Computed values

According to r2SCAN meta-GGA, indium borate (InBO3) (Pnma, No. 62) has an electron effective mass of 0.45 electron masses.
At the r²SCAN+rVV10 level, CuMgInTe3 (Cm, No. 8) shows an electrons per atom (filled shells, Cu 3d) of 9.9, a band centre from the valence band top (filled shells, Cu 3d) of -1.92 eV, an electrons per atom (filled shells, In 5s) of 1.1, a band centre from the valence band top (filled shells, In 5s) of -6.46 eV, an electrons per atom (filled shells, In 5p) of 1.7 and an electrons per atom (filled shells, Te 5s) of 1.8.
At the r²SCAN+rVV10 shifted to the HSE06 gap level, C14H6K2O18Tb2 (P-1, No. 2) (remark: 4f levels left out) shows an onset of direct absorption at 1 per μm of 4.53 eV, a theoretical onset above band gap of 0.01 eV, an onset of direct absorption at 10 per μm of 5.05 eV, a direct absorption at 589 nm of 0.00 per μm and an efficiency of an ideal solar cell 0.5 μm thick by direct absorption of 0.0 %.
At the r2SCAN meta-GGA level, PrCoGe (P4/nmm) shows a bulk modulus of 72 GPa.
According to r2SCAN meta-GGA, SrAg2Ta2O7 (Immm) has a nearest neighbours (Ta–O) of 1.90 Å, a nearest neighbours (Ag–O) of 2.35 Å and a nearest neighbours (Sr–O) of 2.72 Å.
According to r²SCAN with spin–orbit coupling, Mg2VCl6 (C2/m, No. 12) has a magnetic anisotropy constant of 0.014 MJ/m³ and a magnetic anisotropy energy of 0.017 meV per magnetic atom.
According to r2SCAN meta-GGA, Pt2TiIn (Pmmn, No. 59) has an absorption of a small sphere in water (400 to 700 nm) of 12 μm²/μm³ and an absorption of a small sphere in water (700 to 1350 nm) of 4.8 μm²/μm³.
According to r2SCAN meta-GGA, Y2Au3In (Fmmm, No. 69) has an interband ε2 (3 eV) of 8.4 and an interband ε2 (5 eV) of 7.4.
According to r2SCAN meta-GGA, K2CuCl4·2H2O (P42/mnm, No. 136) has an effective density of valence states at 300 K of 1.1e+20 per cm³, a distance to the next valence band of its spin of 0.07 eV and a distance to the valence top of the other spin of 0.03 eV.
At the r²SCAN+rVV10 level, Y6CoTe5 (C2/m, No. 12) shows a magnetic moment of 0.00 μB per atom.
At the r2SCAN meta-GGA level, MgPt3Zn2 (Cmmm, No. 65) shows a volume of 14.6 Å³ per atom.
At the r2SCAN meta-GGA level, Gd3N2S (P-3m1) shows a permittivity at 633 nm (ε1) of 2.0 and a permittivity at 633 nm (ε2) of 2.1.
At the r2SCAN meta-GGA level, BaSr4InAl5 (P-6m2, No. 187) shows a magnetic moment of 0.03 μB per atom.
According to r2SCAN meta-GGA, gamma′-tetrairon nitride (Pm-3m, No. 221) has a states at the Fermi level of 0.48 per eV per atom.
At the r²SCAN+rVV10 level, RbTlSe3 (Cmc21) shows a hole mass (along a) of 1.0 m_e, a hole mass (along c) of 2.1 m_e and a hole mass (along b) of 2.1 m_e.
At the r²SCAN+rVV10 level, CaInBi (Cmcm) shows a states at Fermi level with spin-orbit coupling of 0.08 per eV per atom.
At the r2SCAN meta-GGA level, AgSn(SO4)2 (R-3, No. 148) shows a theoretical band gap of 0.35 eV.
According to r²SCAN+rVV10, Ca2AsP (P3m1, No. 156) has a theoretical least direct gap of 1.21 eV.
At the r²SCAN+U level, Ba4Mn3HfO12 (R-3m) shows a bulk modulus of 135 GPa.
According to r2SCAN meta-GGA, MgHfP2 (R-3m) has a formation energy of -1.06 eV per atom.
At the r²SCAN+rVV10 level, Rb3Bi2NpS6 (C2/m, No. 12) shows a hole mass (at 20° from the normal to the ab plane) of 24 m_e and a hole mass (at 20° from a) of 40 m_e.
According to r2SCAN meta-GGA, RbRa2IrO6 (P21/c, No. 14) has a largest spin moment within a sphere of 0.75 μB and a best other order less best altermagnet of -18 meV per magnetic atom.
At the r2SCAN meta-GGA level, Pd12Zn3As (P4/mmm, No. 123) shows an interband ε2 (0.5 eV) of 97, an interband ε2 (0.75 eV) of 59, an interband ε2 (1 eV) of 41, an interband ε2 (1.25 eV) of 38, an interband ε2 (1.5 eV) of 28 and an interband ε2 (2 eV) of 23.
At the r²SCAN+rVV10 shifted to the HSE06 gap level, Ca2SbBr (C2/c, No. 15) shows a refractive index at long wavelengths of 2.51, an electronic permittivity of 6.30, a refractive index at 589 nm of 3.08, a birefringence at long wavelengths of 0.071, a birefringence at 589 nm of 0.470 and an onset of direct absorption at 1 per μm of 2.04 eV.